{"compound": "PtNi3Al4", "space_group": "Pm", "method": "MACE-MPA-0 (machine-learned potential)", "formation energy [eV per atom]": -0.67}
{"compound": "D03 Mn₃Ge", "method": "MACE-MPA-0 (machine-learned potential)", "formation energy [eV per atom]": -0.09}
{"compound": "TiTaCSi", "space_group": "R3m", "method": "DFT-LDA", "remark": "doubtful: it includes the strain energy of another functional's geometry", "formation energy [eV per atom]": -0.63}
{"compound": "Sc2Ge2S5", "space_group": "P-3m1", "method": "vdW-DF-cx", "remark": "doubtful: it includes the strain energy of another functional's geometry", "formation energy [eV per atom]": -1.37}
{"compound": "Hg4SSe2Te", "space_group": "P3m1", "method": "PBE+D3(BJ)", "formation energy [eV per atom]": -0.12}
{"compound": "Ag2InSn", "space_group": "P4/mmm", "method": "GGA-PBE", "formation energy [eV per atom]": 0.05}
{"compound": "Bi5SbTe6", "space_group": "P3m1", "method": "r2SCAN+rVV10", "remark": "doubtful: it includes the strain energy of another functional's geometry", "formation energy [eV per atom]": -0.19}
{"compound": "WNb₃STe₇", "space_group": "Pm", "method": "rev-vdW-DF2", "formation energy [eV per atom]": -0.39}
{"compound": "SnCdSeTe", "space_group": "P4/mmm", "method": "GGA-PBEsol", "remark": "doubtful: it includes the strain energy of another functional's geometry", "formation energy [eV per atom]": -0.34}
{"compound": "Cd2HgZnTe4", "space_group": "P3m1", "system": "P3m1 order with 10% unlike pairs", "method": "GGA-PBEsol", "formation energy [eV per atom]": -0.30}
{"compound": "antiperovskite Rb3AuO", "space_group": "Pm-3m", "method": "SevenNet-0 (machine-learned potential)", "formation energy [eV per atom]": -0.71}
{"compound": "WTiO₄", "space_group": "Cmmm", "method": "revPBE", "formation energy [eV per atom]": -2.28}